{"compound": "monoclinic HfO2", "system": "hydrogen-tantalum pair (H_i–Ta_Hf), M_tot = 1 μ_B at q = +1, M_tot = 0 μ_B at q = 0, metastable state at q = +1", "method": "DFT (r2SCAN)", "remark": "one charge is never the lowest (negative U); the host also self-traps holes; such energies were too low in their lab check", "vertical emission energy if radiative (hole capture at charge 0) [eV]": 0.21}
{"compound": "Si", "system": "tin-selenium pair (Sn_Si–Se_Si), total magnetic moment 1 μB for q = +1 and 0 μB for q = 0", "method": "DD-r2SCAN", "remark": "such values missed their lab check", "vertical emission energy if radiative (electron capture at charge +1) [eV]": 0.22, "vertical photoionization energy (electron release from charge 0) [eV]": 0.26, "vertical emission energy if radiative (hole capture at charge 0) [eV]": 0.89, "vertical photoionization energy (hole release from charge +1) [eV]": 0.93}
{"compound": "InGaZnO4", "space_group": "P2/m", "system": "vacancy-nitrogen pair (V_Zn–N_O), with an ordered cation distribution, O site with local environment 2 Ga + 2 Zn, mean neighbour distance 2.03 Å, net spin moment 0 μB when the charge is -1 and 1 μB when it is -2, in a metastable geometry when it is -1", "method": "DFT (r2SCAN)", "remark": "one charge is never the lowest (negative U); a lower electronic state was found; such energies were too low in their lab check", "vertical emission energy if radiative (electron capture at charge -1) [eV]": 1.10, "vertical photoionization energy (hole release from charge -1) [eV]": 0.70}
{"compound": "rutile TiO2", "system": "titanium-site vacancy (V_Ti), M_tot = 1 μ_B at q = -1, M_tot = 0 μ_B at q = -2, metastable state at q = -2", "method": "hybrid DFT (HSE06)", "remark": "one charge is never the lowest (negative U); depends on the cell's size; the host also self-traps holes; such energies were too low in their lab check", "vertical emission energy if radiative (hole capture at charge -2) [eV]": 0.15, "vertical photoionization energy (hole release from charge -1) [eV]": 3.26}
{"compound": "ZnO", "system": "molybdenum replacing zinc (Mo_Zn), total magnetic moment 0 μB for q = +4 and 1 μB for q = +3", "method": "DFT (r2SCAN)", "remark": "an unsure charge correction; one charge would lose its carrier to a band; such energies were too low in their lab check", "vertical emission energy if radiative (electron capture at charge +4) [eV]": 0.57, "vertical photoionization energy (hole release from charge +4) [eV]": 0.68}
{"compound": "CaF2", "space_group": "Fm-3m", "system": "sodium replacing calcium (Na_Ca), total magnetic moment 2 μB for q = +1 and 1 μB for q = 0", "method": "DD-r2SCAN", "remark": "such values missed their lab check", "vertical emission energy if radiative (electron capture at charge +1) [eV]": 6.24, "vertical photoionization energy (electron release from charge 0) [eV]": 12.62, "vertical emission energy if radiative (hole capture at charge 0) [eV]": 0.14, "vertical photoionization energy (hole release from charge +1) [eV]": 6.52}
{"compound": "monoclinic ZrO2", "system": "barium replacing zirconium (Ba_Zr), total magnetic moment 0 μB for q = 0 and 1 μB for q = -1", "method": "DD-r2SCAN", "remark": "one charge is never the lowest (negative U); such values missed their lab check", "vertical emission energy if radiative (electron capture at charge 0) [eV]": 0.13}
{"compound": "4H-SiC", "system": "hydrogen-carbon pair (H_i–C_i), M_tot = 1 μ_B at q = 0, M_tot = 0 μ_B at q = -1, metastable state at q = -1", "method": "DD-r2SCAN", "remark": "such values missed their lab check", "vertical emission energy if radiative (electron capture at charge 0) [eV]": 0.25, "vertical photoionization energy (electron release from charge -1) [eV]": 0.95, "vertical emission energy if radiative (hole capture at charge -1) [eV]": 2.56, "vertical photoionization energy (hole release from charge 0) [eV]": 3.26}
{"compound": "GaN", "system": "fluorine-lithium pair (F_i–Li_Ga), total magnetic moment 1 μB for q = 0 and 0 μB for q = -1", "method": "DFT (r2SCAN)", "remark": "the same atoms are lower as another defect; such energies were too low in their lab check", "vertical emission energy if radiative (electron capture at charge 0) [eV]": 1.21, "vertical photoionization energy (hole release from charge 0) [eV]": 1.15}
{"compound": "HfZrO4", "space_group": "Pc", "system": "sulfur replacing oxygen (S_O), on the O sublattice with 2 Hf and 2 Zr neighbours, average bond length 2.19 Å, total magnetization 1 μB for q = +5 and 0 μB for q = +4, in a metastable structure at q = +5", "method": "HISS", "remark": "it has rearranged away from the named sites; one charge is never the lowest (negative U); an unsure charge correction; a lower structure may be missing; such values missed their lab check", "vertical emission energy if radiative (electron capture at charge +5) [eV]": 4.65}
{"compound": "alpha-quartz SiO2", "system": "silver replacing silicon (Ag_Si), M_tot = 1 μ_B at q = -2, M_tot = 0 μ_B at q = -3, metastable state at q = -3", "method": "HISS", "remark": "an unsure charge correction; such values missed their lab check", "vertical emission energy if radiative (electron capture at charge -2) [eV]": 0.39, "vertical photoionization energy (electron release from charge -3) [eV]": 3.96, "vertical emission energy if radiative (hole capture at charge -3) [eV]": 5.02, "vertical photoionization energy (hole release from charge -2) [eV]": 8.58}
{"compound": "monoclinic Ga2O3", "system": "potassium replacing gallium (K_Ga), 6-fold O-coordinated Ga site, mean distance 2.00 Å, total magnetic moment 1 μB for q = -1 and 0 μB for q = -2", "method": "HISS", "remark": "one charge is never the lowest (negative U); such values missed their lab check", "vertical emission energy if radiative (electron capture at charge -1) [eV]": 1.76, "vertical photoionization energy (electron release from charge -2) [eV]": 4.48}